hexagonal MoW2TaS8 (space group P-6m2, hexagonal) / PBE+D3(BJ) / formation energy: -1.02 eV/atom
AsTe (space group P63/mmc), started as wurtzite / DFT (r2SCAN) / formation energy: 0.34 eV/atom
monoclinic Zn4ScNaAs4 (space group P2/m, monoclinic) / PW91 (remark: doubtful: it includes the strain energy of another functional's geometry) / formation energy: -0.47 eV/atom
hexagonal ZnRu2La (space group P63/mmc, hexagonal) / MACE-MPA-0 (machine-learned potential) / formation energy: -0.17 eV/atom